* layered perovskite strontium orthotitanate, +1.5% biaxial strain in the (001) plane: LDA hole effective mass (harmonic mean over directions) 1.504 mₑ
* Sr3RuO6 (space group C2/m): r2SCAN net magnetization 0.20 μB/atom
* AlRu3SnY (space group P6/mmm): MACE-MPA-0 (machine-learned potential) volume 18.1 Å³ per atom
* CdHgMgTe3 (space group C222_1): PBEsol formation energy -0.44 eV per atom
* Pd2PtV3 (space group P4/mmm): HSE06 elastic stiffness c44 131.9 GPa, Poisson's ratio (Voigt–Reuss–Hill average) 0.291, polycrystalline longitudinal sound velocity 5.892 km/s, polycrystalline shear wave velocity 3.198 km/s, elastic Debye temperature θ_D 443.3 K
* Pt2RuSi4W2 (space group P3m1): PBEsol lowest optical phonon frequency at Γ (imaginary shown as negative) 28.47 cm⁻¹
* Hf3S5Se (space group Cm), +2.25% shear strain between [010] and [100]: HSE06+D3 (remark: doubtful) CBM effective mass 0.56 mₑ
* Al2Ga2Sc (space group I4/mmm): r2SCAN (remark: doubtful: two programs disagree under PBEsol) volume 17.8 Å³ per atom